Q: What does r2SCAN with HSE06's shift give for melt-quenched amorphous Hf₀.₆₆Zr₀.₂₄Al₀.₁O₁.₅₂N₀.₂₉ (remark: a learned potential made the glass)?
A: The computed Eg (Tauc) is 4.19 eV and the index of refraction (n) for 633 nm light is 2.218.

Q: What does r2SCAN with HSE06's shift give for amorphous Si55Ca18Mg18Al9 oxynitride with 52% N (remark: a learned potential made the glass)?
A: The computed Eg (Tauc) is 4.90 eV and the index of refraction (n) for 633 nm light is 1.844.

Task: estimate the r2SCAN+rVV10 result for amorphous Ti55Hf45 oxide (remark: a learned potential made the glass).
Answer: ρ 6.704 g cm⁻³, modulus of elasticity 143 GPa, average coordination number of the cations 6.17, mean bond distance 2.033 Å and ΔEf -3.50 eV atom⁻¹

Q: What does r2SCAN+rVV10 give for melt-quenched amorphous SnO₂-HfO₂-ZrO₂ (27 mol% HfO₂ and 12 mol% ZrO₂, balance SnO₂) (remark: a learned potential made the glass)?
A: The ρ is 7.071 g cm⁻³, the modulus of elasticity is 125 GPa, the average coordination number of the cations is 6.03, the mean bond distance is 2.087 Å and the ΔEf is -2.48 eV atom⁻¹.

Task: estimate the r2SCAN with HSE06's shift result for melt-quenched amorphous La₂O₃-Al₂O₃-ZrO₂-HfO₂ (molar ratio 66.7:13.5:10.8:9) (remark: a learned potential made the glass).
Answer: computed Eg (Tauc) 5.17 eV and index of refraction (n) for 633 nm light 2.042

Q: What does r²SCAN give for melt-quenched amorphous Te₆₇Ge₃₃ (remark: a learned potential made the glass)?
A: The static relative permittivity is 27.5.

Q: What does r2SCAN with HSE06's shift give for amorphous Al33Sr30Hf28Zr9 oxynitride with 22% N (remark: a learned potential made the glass)?
A: The computed Eg (Tauc) is 4.01 eV and the index of refraction (n) for 633 nm light is 1.972.

Q: What does r2SCAN+rVV10 give for melt-quenched amorphous S₄₁Sb₃₁As₁₈Ge₁₀ (remark: a learned potential made the glass)?
A: The ρ is 4.306 g cm⁻³, the modulus of elasticity is 23.8 GPa, the CN_avg is 2.71, the mean bond distance is 2.501 Å and the ΔEf is -0.101 eV atom⁻¹.

Task: estimate the r2SCAN with HSE06's shift result for melt-quenched amorphous Te₄₇Sb₃₆In₁₇ (remark: a learned potential made the glass).
Answer: index of refraction (n) for 1550 nm light 4.964

Task: estimate the r²SCAN result for melt-quenched amorphous SiO₂-Al₂O₃-SrO (molar ratio 58.6:14.9:26.4) (remark: a learned potential made the glass).
Answer: static relative permittivity 7.04

Q: What does r2SCAN with HSE06's shift give for melt-quenched amorphous Hf₀.₆₄Al₀.₃₆O₀.₇₈N₀.₆₉ (remark: a learned potential made the glass)?
A: The computed Eg (Tauc) is 3.50 eV and the index of refraction (n) for 633 nm light is 2.284.

Q: What does r2SCAN+rVV10 give for melt-quenched amorphous SiO₂-MgO-Al₂O₃ (molar ratio 54.3:37:8.7) (remark: a learned potential made the glass)?
A: The ρ is 2.707 g cm⁻³, the modulus of elasticity is 96.9 GPa, the average coordination number of the cations is 4.33, the mean bond distance is 1.806 Å and the ΔEf is -3.02 eV atom⁻¹.

Task: estimate the r²SCAN result for amorphous Fe66Co16Zr12Si6 (remark: a learned potential made the glass).
Answer: ρ 7.483 g cm⁻³, CN_avg 12.5, mean bond distance 2.652 Å and ΔEf -0.00696 eV atom⁻¹

Task: estimate the r²SCAN result for melt-quenched amorphous La₂O₃-ZrO₂-Nb₂O₅ (molar ratio 42:47.3:10.7) (remark: a learned potential made the glass).
Answer: static relative permittivity 23.4

Q: What does r2SCAN with HSE06's shift give for melt-quenched amorphous Al₂O₃-Ta₂O₅-HfO₂ (molar ratio 35.2:24.8:40) (remark: a learned potential made the glass)?
A: The computed Eg (Tauc) is 4.96 eV and the index of refraction (n) for 633 nm light is 1.957.

Q: What does r²SCAN give for a-Fe₈₂B₁₂Ta₆ (remark: a learned potential made the glass)?
A: The ρ is 8.352 g cm⁻³, the CN_avg is 12.4, the mean bond distance is 2.548 Å and the ΔEf is 0.0727 eV atom⁻¹.